According to DFT (r2SCAN), HfNi11P in C2/m has a volume of 11.3 Å^3/atom.
According to DFT (r2SCAN), AgLuS2 in I4_1/amd has a volume of 21.1 Å^3/atom.
According to DFT (r2SCAN), Ga7La2Ni in P4mm has a volume of 19.4 Å^3/atom.
According to r2SCAN+rVV10, InSb2Sn in R-3m has a volume of 28.1 Å^3/atom.
According to DFT (r2SCAN), Ga2In2Sn in P4/mbm has a volume of 23.7 Å^3/atom.
At the DFT (r2SCAN) level, Pt6RhW2 in C2/m shows a volume of 15.1 Å^3/atom.
At the DFT (r2SCAN) level, AuBaIn2Pd in P4/nmm shows a volume of 25.6 Å^3/atom.
According to DFT (r2SCAN), DyLi4S8Y3 in R-3m has a volume of 20.4 Å^3/atom.
According to r2SCAN+rVV10, C12H15N5O8 in P-1 has a volume of 8.7 Å^3/atom.
At the DFT (r2SCAN) level, Ag2CaGa in Pnma shows a volume of 20.7 Å^3/atom.
According to r2SCAN+rVV10, Br2Se2Ta in P-1 has a volume of 26.0 Å^3/atom.
According to DFT (r2SCAN), Au7Cu2Ga2 in C2/m has a volume of 16.7 Å^3/atom.
According to DFT (r2SCAN), Ga4Pd3PtY2 in P-4m2 has a volume of 18.2 Å^3/atom.
At the DFT (r2SCAN) level, AlLaZn in Imm2 shows a volume of 23.0 Å^3/atom.
According to DFT (r2SCAN), Pd4Pt15Ag in P4/mmm has a volume of 15.2 Å^3/atom.
According to DFT (r2SCAN), Nb13W3 in Amm2 has a volume of 17.5 Å^3/atom.
At the DFT (r2SCAN) level, AlGa2Sr in Pnma shows a volume of 22.8 Å^3/atom.
According to DFT (r2SCAN), La2MnPd3Sn4 in P-4m2 has a volume of 23.0 Å^3/atom.
At the r2SCAN+rVV10 level, Ba3FSb2 in Cmcm shows a volume of 34.4 Å^3/atom.
According to DFT (r2SCAN), Mn3Ta2Ti3 in Immm has a volume of 15.5 Å^3/atom.
At the DFT (r2SCAN) level, Gd2Ni12P7 in P-6 shows a volume of 12.3 Å^3/atom.
At the DFT (r2SCAN) level, Rh2FeGe in P4/mmm shows a volume of 13.6 Å^3/atom.
According to DFT (r2SCAN), CaGe4Ir2 in Pnma has a volume of 17.2 Å^3/atom.
According to DFT (r2SCAN), KLiHfO3 in Cmcm has a volume of 13.4 Å^3/atom.
At the DFT (r2SCAN) level, D023 Al3Hf in I4/mmm shows a volume of 16.9 Å^3/atom.
At the r2SCAN+U level, CdCrO3 in P-1 shows a volume of 11.4 Å^3/atom.
At the DFT (r2SCAN) level, Al11PdY in C2/m shows a volume of 16.9 Å^3/atom.
According to r2SCAN+rVV10, BeHgTe2 in P-4m2 has a volume of 28.1 Å^3/atom.
At the DFT (r2SCAN) level, Eu2H6Os in Fm-3m shows a volume of 11.7 Å^3/atom.
According to DFT (r2SCAN), MoNb14Ti in Cmmm has a volume of 17.8 Å^3/atom.
According to DFT (r2SCAN), Ca2AgGa6 in C2/m has a volume of 19.9 Å^3/atom.
At the DFT (r2SCAN) level, Sn4Y5 in P6_3/mcm shows a volume of 27.6 Å^3/atom.